Simulation summary

| crystal | symmetry | functional | magnetization M [Bohr magnetons per atom] |
|---|---|---|---|
| orthorhombic CaMo<sub>2</sub>O(PO<sub>4</sub>)<sub>2</sub> | Pnma, #62 | r2SCAN+U | 0.0 |
| monoclinic Ca<sub>2</sub>NiAtO<sub>6</sub> | P2<sub>1</sub>/c, #14 | r2SCAN+U | 0.1 |